LDA predicts that the (010) surface plane of Rb2Pd3S4 [Fddd] (film thickness 8.0 Å) (remark: doubtful: it includes the strain energy of another functional's geometry) has a γ_surf of 1.0 J/m².

r2SCAN gives W4Al3InO16 [P-1] a DOS within ~0.4 eV of EF of 0.429 states/eV per atom and an excess enthalpy over a mechanical mixture of I41/a WAlO4 and I41/a WInO4 of 28.05 meV per atom.

HSE06 gives the (110) surface plane of Ir8Co [I4/mmm] (film thickness 11.4 Å) an electron work function of 5.7 eV.

DD-r2SCANH gives zinc-blende GaN [F-43m] a theoretical largest energy gap near the Fermi level of 3.484 eV and a theoretical electronic gap between occupied and empty levels of 3.484 eV. Measurements on GaN (F-43m) find a band gap of 3.3 eV (zincblende, 0 K).

PBEsol gives antimony substituting for scandium in Sc2C [P-3m1] (1/18 substitution) a substitutional energy of 1.5 eV.

PET-OMAD-S (machine-learned potential) gives As substituting for Si in MgLaPdSi2 [I-4m2] (1 in 10) a substitutional energy of -0.5 eV.

r2SCAN predicts that aluminum substituting for iron (next to 5 Co and 3 Fe) in Fe5Co3 [R-3m] (1/20 substitution) has a DOS within ~0.4 eV of EF of 0.359 states/eV per atom, a spin polarization near EF of -18.96 %, a net spin magnetisation per cell of 72.29 μB and a highest spin magnetic moment among all atomic sites of 2.996 μB.

PET-OMat-S (machine-learned potential) gives Cr4AgZnTe5Se3 [Cm] a bulk modulus K of 56 GPa.

r2SCAN+SOC predicts that a neutral interstitial boron atom in Hf4Ir3Zn [I4/mmm] (32-atom supercell, referenced to the pure elements) (remark: doubtful: it includes the strain energy of another functional's geometry) has a defect formation energy of -0.4 eV.

PBEsol gives a neutral interstitial oxygen atom in CoHfF6 [R-3] (32-atom supercell, referenced to the pure elements) (remark: doubtful) a defect formation energy of 0.4 eV.

HSEsol gives a (110) film of TiAuZn2 (about 9 Å thick, with Ag for the outermost Zn) a theoretical electronic band gap of 0.0 eV.

HSE03 gives chlorine substituting for selenium (next to 2 Ir and 1 Ni) in IrNiSe4 [C2/m] (1/24 substitution) a DOS within ~0.4 eV of EF of 0.303 states/eV per atom.

r2SCAN+rVV10 gives the (100) surface of HfCoSi [P4/nmm] (9.2 Å film) an electron work function of 4.1 eV.

MACE-MPA-0+D3(BJ) (machine-learned potential) gives a neutral interstitial hydrogen atom in Na2SrPbCl6 [R3] (40-atom supercell, referenced to the pure elements) a defect formation energy of 1.3 eV.

r2SCAN+D3(BJ) predicts that nitrogen substituting for oxygen (site 1 of 2) in KNaWO2F4 [P4/nmm] (25% N doping) (remark: doubtful) has a theoretical largest energy gap near the Fermi level of 1.417 eV.

HSE06 predicts that the (10-11) surface plane of Nb6Ru7 [R-3m] (film thickness 8.7 Å) (remark: doubtful: it includes the strain energy of another functional's geometry) has a γ_surf of 2.5 J/m².

r2SCAN predicts that indium substituting for silicon in ThSiSe [I4/mmm] (1/10 substitution) (remark: doubtful) has a substitutional energy of 0.4 eV.

r2SCAN predicts that a neutral yttrium interstitial in YIr4Ge6 [I-42m] (33-atom supercell) has a DOS within ~0.4 eV of EF of 0.319 states/eV per atom.

SCAN+rVV10 predicts that a neutral Ni vacancy in VNiP [P-62m] (27-atom cell, from the pure elements) (remark: doubtful: it includes the strain energy of another functional's geometry) has a defect formation energy of 1.3 eV.

TM gives the (010) surface plane of Ru3Ga2Al [Cmmm] (film thickness 12.7 Å) a DOS within ~0.2 eV of EF of 0.996 states/eV per atom.

MS-PBEl predicts that a neutral H interstitial in SnMoTe4 [P-6m2] (24-atom cell) has a DOS within ~0.4 eV of EF of 0.338 states/eV per atom.

PBEsol gives hafnium substituting for scandium in Y3ScO6 [Cmc21] (1/4 substitution) a theoretical largest energy gap near the Fermi level of 3.573 eV and a theoretical electronic gap between occupied and empty levels of 0.032 eV.

r2SCAN+D3(BJ) gives Mg3MoN4 [C2/m] an average volume per atom of 12 Å3/atom.

MS-PBEl predicts that WFePt2 [P4/mmm] (remark: doubtful: it includes the strain energy of another functional's geometry) has a formation energy of -0.3 eV atom⁻¹.